First-principles data

SnO2 model cluster Sn(OH)3-OSn(OH)3 at the first transition state of its tin–oxygen bond cleavage by H3PO4 in aqueous medium, 4 further explicit waters, etchant at 1 mol/L, a path on which the metal first binds the new group; at this point: Sn-O forms by B3LYP-D4/C-PCM -> Sn-O distance (bond to the leaving group) 2.050 Å, magnitude of the imaginary frequency 71 cm-1, Sn-O distance (forming bond) 2.983 Å, angle between the forming bond and the bond to the leaving group 73 degrees